We ran r2SCAN on O substituting for N (site 8 of 8) in Hf2Zr5TaN8 (P1) (1 in 16) and found that its N(E) within ~0.4 eV of EF is 0.275 states/eV per atom.
When Ba4Zn6TlGaSn8 (I-42m, #121) is calculated with r2SCAN+SOC, the N(E) within ~0.4 eV of EF is 0.258 states/eV per atom and the ΔE_mix vs. P-4m2 Ba2Zn3GaSn4 and P-4m2 Ba2Zn3TlSn4 is -2.449 meV per atom.